{"compound": "GaAlAg2O2Se2", "space_group": "#6", "method": "SevenNet-0 (machine-learned potential)", "remark": "doubtful: it includes the strain energy of another functional's geometry", "ΔE_mix vs. R3m AgAlOSe and R3m AgGaOSe [meV atom⁻¹]": -1.229}